First-principles data

Na incorporated on the Ga sublattice in monoclinic gallium oxide (6-fold O-coordinated Ga site, mean distance 2.00 Å, total magnetic moment 2 μB for q = +2 and 1 μB for q = +1) was studied in HSE06 (remark: such values missed their lab check), where its Franck–Condon relaxation energy in charge state +2 after a vertical transition from charge state +1 equals 0.98 eV, its HR factor, q = +2, starting at the q = +1 geometry equals 24, its effective phonon frequency ħΩ for charge state +2 in the +2/+1 configuration coordinate diagram equals 34 meV, its Franck–Condon relaxation energy in charge state +1 after a vertical transition from charge state +2 equals 1.18 eV, its HR factor, q = +1, starting at the q = +2 geometry equals 28 and its effective phonon frequency ħΩ for charge state +1 in the +2/+1 configuration coordinate diagram equals 37 meV.
Within HISS, C on Al's site in wurtzite AlN (P63mc) (net spin 0 μB at charge -1 and 1 μB at charge -2, in a metastable form at charge -1) (remark: it has rearranged away from the named sites; one charge is never the lowest (negative U); from an extrapolated curve; such values missed their lab check) is found to have a Franck–Condon relaxation energy in charge state -2 after a vertical transition from charge state -1 of 3.08 eV.